{"compound": "bare Cu(111) surface versus the β-Si3N4(0001) surface with 6.0 OH per nm² and 6.0 NH per nm²", "system": "initial uptake of (cyclopentadienyl)trimethoxohafnium with no inhibitor, precursor at 10 Pa", "method": "transition-state theory on r2SCAN+rVV10 (no better than guessing on published processes)", "remark": "this method missed its lab check on sticking probabilities; first steps on ideal surfaces, not a film's selectivity; the limits are for a further step that takes 1 s or no time; the slab has a lower form; this approach missed its lab check on selectivity", "lower bound on log₁₀(r_Cu(111)/r_Si3N4) for hydroxylated Si3N4 at 250 °C": -2.4, "lower bound on log₁₀(r_Cu(111)/r_Si3N4) for hydroxylated Si3N4 at 350 °C": -3.3}